{"formula": "GeSbF5", "sg": "No. 1", "xc": "PET-MAD-S 1.6 (machine-learned potential)", "remark": "doubtful: it includes the strain energy of another functional's geometry", "formation energy per atom [eV per atom]": -2.32}
{"formula": "LiCo2IO6", "sg": "No. 146", "xc": "r²SCAN", "atomic volume [Å3/atom]": 9.8}
{"formula": "CuTePSe", "sg": "No. 160", "xc": "mBEEF", "remark": "doubtful: the gap is so narrow that the bands may be crossed or inverted", "calculated band gap E_g [eV]": 0.09}
{"formula": "Ag2SiTe3", "sg": "Imm2", "case": "-0.75% uniaxial strain along [100]", "xc": "HSE", "calculated band gap E_g [eV]": 0.00}
{"formula": "Mg3GaN3", "sg": "No. 194", "xc": "HSE", "calculated direct band gap [eV]": 1.216, "orientationally averaged effective hole mass (harmonic average) [mₑ]": 0.948}
{"formula": "Sc2RuAu", "sg": "No. 123", "xc": "GGA-PBEsol", "calculated band gap E_g [eV]": 0.00}
{"formula": "SrAcFeO4", "sg": "No. 107", "case": "collinear up-up-down state", "xc": "GGA-PBEsol", "average nearest-neighbor distance [Å]": 2.152}
{"formula": "C6H18N8O6S2", "sg": "P-1", "case": "-3.6% biaxial strain in the (001) plane, other dimensions held", "xc": "HSEsol", "calculated direct band gap [eV]": 4.059}